Formula & Symmetry & Functional & Total magnetic moment per atom [μ_B/atom] \\
\hline
MgNiCu4H4 & Cmmm & r2SCAN meta-GGA & 0.00 \\
LaW₂O₆ & P4/mmm & r2SCAN meta-GGA & 0.00 \\
KCu₄S₃ & Cmcm & GGA-PBE & 0.00 \\
LuTaO₄ & I4₁/amd & r2SCAN meta-GGA & 0.00 \\